Calculated properties

Crystal; Case; Theory; Remark; Result
Ni substituting for W at the Σ9 (114)[1-10] symmetric tilt grain boundary in bcc W; one Ni atom per 0.21 nm² of boundary, pulled along its normal at 0 K with the lateral lattice held, 34-site bicrystal 4.5 Å across at its narrowest with boundaries 13 Å apart, strain counted from the clean bicrystal's length; DFT (r2SCAN); not fully relaxed; "radius of the largest void, to the nearest nucleus (at 12% strain) 3.0 Å; largest lateral slip between neighbouring atoms (at 12% strain) 1.7 Å"
Sb segregated to a substitutional site at the Σ5 (210)[001] STGB in fcc Cu; one Sb atom per 0.14 nm² of boundary, pulled along its normal at 0 K with the lateral lattice held, 30-site bicrystal 3.6 Å across at its narrowest with boundaries 12 Å apart, strain counted from the clean bicrystal's length; DFT (r2SCAN); not fully relaxed; "radius of the largest void, to the nearest nucleus (at 21% strain) 2.6 Å; largest lateral slip between neighbouring atoms (at 21% strain) 0.5 Å"